Simulation summary

Task: estimate the r2SCAN+U+rVV10 result for Ni2(Se2O7)(SeO4) (Amm2).
Answer: largest local moment 1.71 Bohr magnetons, saturation magnetization 0.00 T and energy of the lowest non-ferromagnetic order relative to the ferromagnetic state -9 meV per magnetic atom

Q: What does r2SCAN give for the (10-10) Ba3Ca4H12BrCl surface (P-6)?
A: The E_surf is 0.42 J/m^2.

Task: estimate the r2SCAN+rVV10 result for KCdAs (Pnma).
Answer: incompressibility 42 GPa

Q: What does r2SCAN+rVV10 give for Sr3Ni4 (P-3m1)?
A: The density ρ is 4.60 g/cm3, the E_compound − E_competing phases is 3 meV/atom, the cohesive energy per atom is 3.66 eV atom⁻¹ and the DOS at EF is 0.59 per eV per atom.